Simulation summary

| Crystal | Functional | Interface energy [J/m²] |
|---|---|---|
| Zr$_{2}$Pd/AlGaAs$_{2}$(001) | r²SCAN | -0.29 |
| V$_{2}$AlC/diamond(111) | r²SCAN | 2.10 |
| PtGe$_{2}$/ZnO(10$\bar{1}$0) | r²SCAN | 1.14 |
| ScGe/F-terminated diamond(110) | r²SCAN | -4.95 |